| Compound | Space group | Case | Functional | Seebeck coefficient at 300 K and a carrier concentration of 1e+18 cm⁻³ [uV/K] | Seebeck coefficient at 300 K and a carrier concentration of 1e+19 cm⁻³ [uV/K] | Seebeck coefficient at 300 K and a carrier concentration of 1e+20 cm⁻³ [uV/K] | Seebeck coefficient at 300 K and a carrier concentration of 1e+21 cm⁻³ [uV/K] |
|---|---|---|---|---|---|---|---|
| Bi2Mo3O12 | P21/c | holes | HSE06 hybrid DFT | 604 | 406 | 214 | 62 |